Calculated properties

We ran ωB97X-D3(BJ) on the gas-phase Nb(CH<sub>3</sub>)Cl<sub>4</sub>···Al(CH<sub>3</sub>)<sub>3</sub> adduct formed prior to ligand exchange to Nb(CH<sub>3</sub>)<sub>2</sub>Cl<sub>3</sub> and Al(CH<sub>3</sub>)<sub>2</sub>Cl (in the singlet electronic state) and found that its Al-Cl distance (bond that the reaction forms) is 2.61 Å and its Al-Cl Mayer bond order (bond that the reaction forms) is 0.25.
We ran ωB97X-D3(BJ) on the gas-phase TiH<sub>3</sub>Cl···AlH<sub>3</sub> adduct formed prior to ligand exchange to TiH<sub>4</sub> and AlH<sub>2</sub>Cl (in the singlet electronic state) and found that its Al-Cl distance (bond that the reaction forms) is 4.33 Å and its Al-Cl Mayer bond order (bond that the reaction forms) is 0.00.
We ran ωB97X-D3(BJ) on the product complex of the gas-phase ligand exchange IrCl3 + AlI3 → IrCl2I + AlClI2 (triplet) and found that its Al-Cl distance (bond that the reaction forms) is 2.07 Å and its Al-Cl Mayer bond order (bond that the reaction forms) is 1.25.
When the gas-phase reaction Al(CH3CH(CH3)O)(CH3)2 + SiCl(OSiH3)3 → Al(CH3CH(CH3)O)(CH3)Cl + Si(CH3)(OSiH3)3 (second reactant: a molecular model of a chloride; surface modeled: silica) is calculated with ωB97X-D3(BJ), the Al-Cl distance (new bond in the first product) is 2.11 Å, the Al-Cl Mayer bond order (new bond in the first product) is 1.14, the Hirshfeld charge on the Al in the first product is 0.60 e, the Si-C distance (new bond in the second product) is 1.84 Å, the Si-C Mayer bond order (new bond in the second product) is 1.22 and the Hirshfeld charge on the Si at the reaction site in the second product is 0.57 e.
We ran ωB97X-D3(BJ) on the gas-phase GeH<sub>2</sub>Cl<sub>2</sub>···AlH<sub>3</sub> adduct formed prior to ligand exchange to GeH<sub>3</sub>Cl and AlH<sub>2</sub>Cl (in the singlet electronic state) and found that its Al-Cl distance (bond that the reaction forms) is 2.46 Å and its Al-Cl Mayer bond order (bond that the reaction forms) is 0.41.